With r2SCAN meta-GGA, we obtain for a tetragonal ZrPbO4(1 1 0) slab in I41md (9.8 Å film) a γ_surf of 1.16 J/m2.

Calculations on a monoclinic Au3Ag8(1 0 0) slab in C2/m (4.4 Å film) with DFT (PBEsol) yield a γ_surf of 1.22 J/m2.

With DFT (PBEsol), we obtain for a rhombohedral IrPd3As8(0001) slab in R-3 (10.4 Å film) a γ_surf of 1.32 J/m2.

Calculations on a tetragonal MgYPt2(1 1 0) slab in P4/mmm (9.8 Å film) with HSE06 hybrid DFT (remark: doubtful: it includes the strain energy of another functional's geometry) yield a γ_surf of 1.10 J/m2.

Calculations on a tetragonal TiVW(1 0 0) slab in P4/nmm (7.7 Å film) with DFT-LDA (remark: doubtful: it includes the strain energy of another functional's geometry) yield a γ_surf of 2.93 J/m2.

Calculations on a tetragonal Sc4FeAl3(1 1 0) slab in P4/mmm (9.1 Å film) with SCAN+rVV10 (remark: doubtful: it includes the strain energy of another functional's geometry) yield a γ_surf of 1.64 J/m2.

With r2SCAN meta-GGA, we obtain for a monoclinic Au2Ag3In2(0 0 1) slab in C2/m (13.1 Å film) a γ_surf of 0.75 J/m2.

With PET-OMat-S (machine-learned potential), we obtain for a cubic ordered RuGe0.5Si0.5(1 1 0) slab in Fm-3m (4.2 Å film) a γ_surf of 1.50 J/m2.

With MS1, we obtain for a cubic ordered Ta0.5Nb0.5W(1 1 0) slab in Fm-3m (9.1 Å film) (remark: doubtful: it includes the strain energy of another functional's geometry) a γ_surf of 2.99 J/m2.

Calculations on the (010) surface of ScZr2P in Cmcm (10.4 Å film) with DFT (PBEsol) yield a γ_surf of 1.61 J/m2.

Calculations on a tetragonal Zr5Ga3(1 0 1) slab in I4/mcm (11.9 Å film) with PET-OMAD-S (machine-learned potential) yield a γ_surf of 1.69 J/m2.

With DFT-LDA, we obtain for a rhombohedral Fe2Co3(10-11) slab in R-3m (6.4 Å film) (remark: not the ground state; doubtful: it includes the strain energy of another functional's geometry) a γ_surf of 3.51 J/m2.

With r2SCAN meta-GGA, we obtain for a tetragonal Cr8Rh(1 0 1) slab in I4/mmm (10.8 Å film) a γ_surf of 3.35 J/m2.

With PET-OMat-S (machine-learned potential), we obtain for the (100) surface of Y2Ag2Sn in P4/mbm (11.4 Å film) a γ_surf of 0.83 J/m2.

With DFT (PBEsol), we obtain for a rhombohedral Ta6Nb(10-10) slab in R-3 (10.6 Å film) a γ_surf of 2.72 J/m2.

With MACE-MPA-0 (machine-learned potential), we obtain for the (10-10) surface of VAl5 in P6322 (8.4 Å film) a γ_surf of 1.59 J/m2.

Calculations on the (001) surface of ZnVO3 in P-1 (19.9 Å film) with DFT (PBEsol) yield a γ_surf of 0.48 J/m2.

Calculations on a tetragonal Pd4Au3Sn(1 0 0) slab in I4/mmm (10.4 Å film) with r2SCAN meta-GGA yield a γ_surf of 1.22 J/m2.

Calculations on an orthorhombic CsRbTe3(1 1 0) slab in Cmc21 (20.5 Å film) with HSE06 hybrid DFT yield a γ_surf of 0.12 J/m2.

With DFT (PBEsol), we obtain for a tetragonal CoPt2(0 0 1) slab in I41/amd (22.9 Å film) a γ_surf of 2.79 J/m2.

With vdW-DF-cx, we obtain for an orthorhombic Ca2GaSi(0 1 0) slab in Amm2 (4.4 Å film) (remark: doubtful: it includes the strain energy of another functional's geometry) a γ_surf of 1.13 J/m2.

Calculations on the (10-10) surface of TiV2 in P63/mmc (8.7 Å film) with PET-OMAD-S (machine-learned potential) yield a γ_surf of 2.15 J/m2.

Calculations on the (100) surface of RbAuSeS2 in C2/c (9.1 Å film) with rev-vdW-DF2 (remark: doubtful: it includes the strain energy of another functional's geometry) yield a γ_surf of 0.25 J/m2.

Calculations on a hexagonal Sc6IrAs2(10-10) slab in P-62m (12.6 Å film) with r²SCAN+D3(BJ)-ATM+SOC (remark: doubtful: it includes the strain energy of another functional's geometry) yield a γ_surf of 1.11 J/m2.

Calculations on a hexagonal LaY2In6(10-10) slab in P6/mmm (7.4 Å film) with PET-OMAD-S (machine-learned potential) yield a γ_surf of 0.73 J/m2.

With r²SCAN+D3(BJ)+SOC, we obtain for a tetragonal BaRhPdSb2(1 0 0) slab in P4/nmm (4.7 Å film) (remark: doubtful: it includes the strain energy of another functional's geometry) a γ_surf of 0.83 J/m2.

Calculations on a tetragonal MgVGe(1 0 0) slab in P4/nmm (7.6 Å film) with DFT (PBEsol) yield a γ_surf of 1.65 J/m2.

Calculations on a hexagonal Zr2N2Te(11-20) slab in P63/mmc (7.3 Å film) with r²SCAN+SOC (remark: doubtful: it includes the strain energy of another functional's geometry) yield a γ_surf of 1.04 J/m2.

Calculations on a tetragonal LaYGa2(1 1 0) slab in P4/mmm (5.1 Å film) with r²SCAN+SOC (remark: doubtful: it includes the strain energy of another functional's geometry) yield a γ_surf of 0.99 J/m2.

Calculations on the (010) surface of SrAuIn in Pnma (7.1 Å film) with HSE06 hybrid DFT (remark: doubtful: it includes the strain energy of another functional's geometry) yield a γ_surf of 0.78 J/m2.

Calculations on a rhombohedral BaAu6Ge(11-20) slab in R-3m (10.2 Å film) with WC (remark: doubtful: it includes the strain energy of another functional's geometry) yield a γ_surf of 1.02 J/m2.

With HSE06 hybrid DFT, we obtain for a rhombohedral MgVN2(10-10) slab in R-3m (4.2 Å film) (remark: doubtful: it includes the strain energy of another functional's geometry) a γ_surf of 3.09 J/m2.